Computed values

tetragonal Al$_{3}$RuFe$_{2}$ [#123] / DFT (PBEsol) / density of states N(E) averaged over approximately E$_{F}$ ± 0.2 eV 0.936 states/eV per atom / spin polarization near the Fermi level -50.18 % / isotropic shear modulus μ (Hill approximation) 110.0 GPa / VRH-averaged elastic modulus E 276.9 GPa / elastic stiffness c11 287.3 GPa / elastic stiffness c12 119.3 GPa
orthorhombic AlNb$_{2}$HfC$_{4}$ [#47] / DFT (PBEsol) / density of states N(E) averaged over approximately E$_{F}$ ± 0.2 eV 0.245 states/eV per atom / isotropic shear modulus μ (Hill approximation) 178.6 GPa / VRH-averaged elastic modulus E 439.9 GPa / Poisson's ratio from the Hill-averaged bulk and shear moduli 0.231 / v$_{L}$ (polycrystal) 7.843 km/s / speed of sound (shear waves, polycrystal) 4.637 km/s
AuIn2 [Fm-3m] / rSCAN / density of states N(E) averaged over approximately E$_{F}$ ± 0.2 eV 0.335 states/eV per atom / mean magnitude of the group velocity on the Fermi surface 12.08 10⁵ m/s
hexagonal Al$_{2}$Hf [#191], lattice parameters set to YAl$_{2}$ values / PBEsol+SOC / density of states N(E) averaged over approximately E$_{F}$ ± 0.2 eV 0.480 states/eV per atom
tetragonal AgBaGe [#129] / r2SCAN+SOC / density of states N(E) averaged over approximately E$_{F}$ ± 0.2 eV 0.679 states/eV per atom
Nb3VSi2C2 [P3m1] / hybrid DFT (HSE06) / density of states N(E) averaged over approximately E$_{F}$ ± 0.2 eV 0.267 states/eV per atom
trigonal TaZrSeTe$_{3}$ [#156], under biaxial strain of -0.5% in the (0001) plane / DFT (LDA) / density of states N(E) averaged over approximately E$_{F}$ ± 0.2 eV 0.530 states/eV per atom
orthorhombic Al$_{2}$RuW [#40], lattice parameters set to WRuIr$_{2}$ values / AM05 (remark: doubtful) / density of states N(E) averaged over approximately E$_{F}$ ± 0.2 eV 0.582 states/eV per atom
tetragonal LuBaTe$_{2}$ [#123] / hybrid DFT (HSE06) / density of states N(E) averaged over approximately E$_{F}$ ± 0.2 eV 0.431 states/eV per atom / mean magnitude of the group velocity on the Fermi surface 6.633 10⁵ m/s
Sc3Ru2Tl [P4/mmm] / rSCAN / density of states N(E) averaged over approximately E$_{F}$ ± 0.2 eV 0.448 states/eV per atom
hexagonal Ti$_{3}$W$_{2}$C$_{5}$ [#187] / OFR2 / density of states N(E) averaged over approximately E$_{F}$ ± 0.2 eV 0.570 states/eV per atom / spin polarization near the Fermi level 25.49 % / highest spin moment of any atom 0.311 μ_B
orthorhombic PdPtHf$_{2}$ [#38] / DFT (r2SCAN) / density of states N(E) averaged over approximately E$_{F}$ ± 0.2 eV 0.508 states/eV per atom / mean magnitude of the group velocity on the Fermi surface 3.883 10⁵ m/s / isotropically averaged Drude plasma energy 3.846 eV / orientation-averaged ρλ product 16.86 10⁻¹⁶ Ω m²
orthorhombic Mn$_{2}$PrSiGe [#63] / DFT (PBEsol) / density of states N(E) averaged over approximately E$_{F}$ ± 0.2 eV 1.436 states/eV per atom / spin polarization near the Fermi level 62.85 % / highest spin moment of any atom 1.780 μ_B
tetragonal TaSi [#141] / optB86b-vdW / density of states N(E) averaged over approximately E$_{F}$ ± 0.2 eV 0.696 states/eV per atom / mean magnitude of the group velocity on the Fermi surface 4.754 10⁵ m/s
Ta2ZrAsP2 [Amm2] / mBEEF / density of states N(E) averaged over approximately E$_{F}$ ± 0.2 eV 0.712 states/eV per atom
tetragonal ZnAg$_{2}$Au [#123] / WC / density of states N(E) averaged over approximately E$_{F}$ ± 0.2 eV 0.287 states/eV per atom / mean magnitude of the group velocity on the Fermi surface 11.19 10⁵ m/s
IrPdGeSi [Pmn21] / hybrid DFT (HSE06) / density of states N(E) averaged over approximately E$_{F}$ ± 0.2 eV 0.119 states/eV per atom
tetragonal Ga$_{2}$RhSc$_{3}$ [#123] / rVV10 / density of states N(E) averaged over approximately E$_{F}$ ± 0.2 eV 0.500 states/eV per atom
B2 rhodium aluminide [#221], under biaxial strain of +1% in the (111) plane / DFT (PBEsol) / density of states N(E) averaged over approximately E$_{F}$ ± 0.2 eV 0.305 states/eV per atom / mean magnitude of the group velocity on the Fermi surface 5.271 10⁵ m/s / strain energy 3.249 meV/atom / avg. in-plane stress (+ = tension) 3.901 GPa
orthorhombic GaV [#63], lattice parameters set to TaGa values / BEEF-vdW / density of states N(E) averaged over approximately E$_{F}$ ± 0.2 eV 0.574 states/eV per atom / mean magnitude of the group velocity on the Fermi surface 2.212 10⁵ m/s
tetragonal AlMnV [#107] / DFT (r2SCAN) / density of states N(E) averaged over approximately E$_{F}$ ± 0.2 eV 0.884 states/eV per atom / mean magnitude of the group velocity on the Fermi surface 2.485 10⁵ m/s
Cu2Al3 [P-3m1], on the lattice of Ru2Al3 / DFT (PBEsol) / density of states N(E) averaged over approximately E$_{F}$ ± 0.2 eV 0.299 states/eV per atom
Sr2Al3Zn [R-3m] / rSCAN / density of states N(E) averaged over approximately E$_{F}$ ± 0.2 eV 0.522 states/eV per atom
orthorhombic NiRuMoW [#47] / DFT (LDA) / density of states N(E) averaged over approximately E$_{F}$ ± 0.2 eV 0.602 states/eV per atom / mean magnitude of the group velocity on the Fermi surface 4.926 10⁵ m/s